GaAlPBi (Pmm2) was studied in PET-OMat-S (machine-learned potential), where its G_VRH equals 30.74 GPa, its VRH Young's modulus equals 77.20 GPa, its VRH Poisson's ratio equals 0.256, its polycrystalline P-wave velocity equals 4.222 km s⁻¹, its isotropic aggregate VS equals 2.420 km s⁻¹ and its elastic Debye temperature θD equals 268.0 K.
Within DFT-LDA, A15 V3Si (Pm-3n) (at 4 GPa) is found to have a DOS near EF (about ±0.2 eV) of 1.503 states/eV per atom.
MnCu₇As₄ (Amm2) was studied in DFT (PBE), where its volume per atom equals 14.6 Å3/atom.
Mo₃Cr₃Pb₂ (R32) was studied in PET-OMat-S (machine-learned potential), where its formation enthalpy equals 0.56 eV/atom.